PBEsol predicts that the (100) surface of Ir3Zn in Imm2 (4.1 Å film) has a mean distance to the nearest neighbour of 2.484 Å, a distance between the film's outermost nuclei of 2.789 Å and a shortest distance between two atoms of 2.439 Å. r2SCAN gives the (010) surface of Ba3NF3 in P21/m (4.0 Å film) a mean distance to the nearest neighbour of 2.481 Å, a distance between the film's outermost nuclei of 2.285 Å and a shortest distance between two atoms of 2.344 Å. r2SCAN+D3(BJ) gives a two-dimensional crystal of S4SnTe in Pmn21 (4 layers) a mean distance to the nearest neighbour of 2.594 Å. r2SCAN gives AgGa2Rh2 (100) in P4/mbm (7.1 Å film) a mean distance to the nearest neighbour of 2.532 Å, a distance between the film's outermost nuclei of 5.730 Å and a shortest distance between two atoms of 2.465 Å. r2SCAN predicts that ordered Ta1.5Nb1.5Pt (10-10) in R32 (6.3 Å film) has a mean distance to the nearest neighbour of 2.656 Å, a distance between the film's outermost nuclei of 4.961 Å and a shortest distance between two atoms of 2.617 Å. HSE06+D3 predicts that a sheet of SiSTe in P21/c (2 layers) has a mean distance to the nearest neighbour of 2.256 Å, a height between the outermost atoms of 10.85 Å and a mean spacing of the layers of 6.978 Å. r2SCAN predicts that the (110) surface of CaNiIn4 in Cmcm (12.7 Å film) has a mean distance to the nearest neighbour of 2.753 Å, a distance between the film's outermost nuclei of 11.94 Å and a shortest distance between two atoms of 2.548 Å. PBEsol gives SbSc2Se (10-10) in R-3m (10.2 Å film) a mean distance to the nearest neighbour of 2.679 Å, a distance between the film's outermost nuclei of 9.404 Å and a shortest distance between two atoms of 2.571 Å. PBEsol predicts that a (100) slab of FeHf4 (about 12 Å thick, with Sc for the outermost Hf) has a mean distance to the nearest neighbour of 2.639 Å, a height between the outermost atoms of 10.65 Å and a distance from a replaced site to the nearest atom of the rest of the film of 3.032 Å. HSE06 gives Po2Rb3Se2Ta (110) in Fmm2 (17.0 Å film) a mean distance to the nearest neighbour of 2.862 Å, a distance between the film's outermost nuclei of 15.97 Å and a shortest distance between two atoms of 2.355 Å. r2SCAN predicts that the (100) surface of CaPdPtGe2 in I-4m2 (8.6 Å film) has a mean distance to the nearest neighbour of 2.571 Å, a distance between the film's outermost nuclei of 6.868 Å and a shortest distance between two atoms of 2.425 Å. r2SCAN gives Hf2N4NbV (010) in Cm (6.2 Å film) a mean distance to the nearest neighbour of 2.024 Å, a distance between the film's outermost nuclei of 4.834 Å and a shortest distance between two atoms of 1.851 Å. r2SCAN predicts that Sb2ScY (001) in Pmmn (8.4 Å film) has a mean distance to the nearest neighbour of 2.944 Å, a distance between the film's outermost nuclei of 6.615 Å and a shortest distance between two atoms of 2.942 Å. PBEsol gives AlIn2Te4 (101) in I-42m (5.7 Å film) a mean distance to the nearest neighbour of 2.679 Å, a distance between the film's outermost nuclei of 4.059 Å and a shortest distance between two atoms of 2.615 Å. PBEsol predicts that the (001) surface of Mn2Ge in I4/mmm (6.1 Å film) has a mean distance to the nearest neighbour of 2.486 Å, a distance between the film's outermost nuclei of 3.615 Å and a shortest distance between two atoms of 2.486 Å. r2SCAN gives the (010) surface of ZrTi5C6 in C2/m (9.3 Å film) a mean distance to the nearest neighbour of 2.082 Å, a distance between the film's outermost nuclei of 7.758 Å and a shortest distance between two atoms of 2.032 Å. r2SCAN gives Al8GeIr2 (010) in C2/m (21.4 Å film) a mean distance to the nearest neighbour of 2.515 Å, a distance between the film's outermost nuclei of 19.05 Å and a shortest distance between two atoms of 2.405 Å. HSE06 gives GeO6SiSn (11-20) in P312 (9.6 Å film) a mean distance to the nearest neighbour of 1.796 Å, a distance between the film's outermost nuclei of 8.935 Å and a shortest distance between two atoms of 1.663 Å. r2SCAN gives ordered CaSnAs0.5P0.5 (110) in P4mm (5.9 Å film) a mean distance to the nearest neighbour of 2.627 Å, a distance between the film's outermost nuclei of 3.225 Å and a shortest distance between two atoms of 2.464 Å. PBEsol predicts that Co3Si (101) in I4/mcm (8.0 Å film) has a mean distance to the nearest neighbour of 2.309 Å, a distance between the film's outermost nuclei of 6.396 Å and a shortest distance between two atoms of 2.227 Å. HSE06 predicts that ordered In0.25Ga0.25Al0.5P (100) in I-42m (8.4 Å film) has a mean distance to the nearest neighbour of 2.378 Å, a distance between the film's outermost nuclei of 8.056 Å and a shortest distance between two atoms of 2.268 Å. PBEsol predicts that ordered LiTe0.5S1.5 (001) in P21/c (3.8 Å film) has a mean distance to the nearest neighbour of 2.381 Å, a distance between the film's outermost nuclei of 2.028 Å and a shortest distance between two atoms of 2.356 Å. r2SCAN predicts that Mg3MoN3 (001) in Cmcm (6.7 Å film) has a mean distance to the nearest neighbour of 1.983 Å, a distance between the film's outermost nuclei of 4.670 Å and a shortest distance between two atoms of 1.816 Å. r2SCAN predicts that PtY3 (001) in Pnma (12.9 Å film) has a mean distance to the nearest neighbour of 2.787 Å, a distance between the film's outermost nuclei of 10.97 Å and a shortest distance between two atoms of 2.701 Å. r2SCAN gives Cl6InMgV (11-20) in P312 (12.6 Å film) a mean distance to the nearest neighbour of 2.417 Å, a distance between the film's outermost nuclei of 12.60 Å and a shortest distance between two atoms of 2.227 Å. r2SCAN gives half-Heusler CuMgSb (110) in F-43m (10.9 Å film) a mean distance to the nearest neighbour of 2.614 Å, a distance between the film's outermost nuclei of 9.011 Å and a shortest distance between two atoms of 2.493 Å. r2SCAN gives MoNi2Pt (100) in I4/mmm (9.3 Å film) a mean distance to the nearest neighbour of 2.547 Å, a distance between the film's outermost nuclei of 7.504 Å and a shortest distance between two atoms of 2.500 Å. r2SCAN gives InLaRu (10-10) in P-62m (19.3 Å film) a mean distance to the nearest neighbour of 2.752 Å, a distance between the film's outermost nuclei of 18.64 Å and a shortest distance between two atoms of 2.481 Å. PBEsol gives AgAuTe (001) in C2/m (16.7 Å film) a mean distance to the nearest neighbour of 2.675 Å, a distance between the film's outermost nuclei of 15.12 Å and a shortest distance between two atoms of 2.633 Å. r2SCAN gives the (110) surface of Ca4AuZn in P4/mmm (10.3 Å film) a mean distance to the nearest neighbour of 3.024 Å, a distance between the film's outermost nuclei of 7.919 Å and a shortest distance between two atoms of 2.970 Å. PBEsol gives a (010) slab of AcLaS4 (about 8 Å thick (on the ordered crystal's own axes), with Sc for the outermost Ac) a mean distance to the nearest neighbour of 2.447 Å, a height between the outermost atoms of 5.145 Å and a distance from a replaced site to the nearest atom of the rest of the film of 2.439 Å. r2SCAN gives CaCd2Cu9 (100) in P4/mbm (4.1 Å film) a mean distance to the nearest neighbour of 2.510 Å, a distance between the film's outermost nuclei of 2.524 Å and a shortest distance between two atoms of 2.394 Å.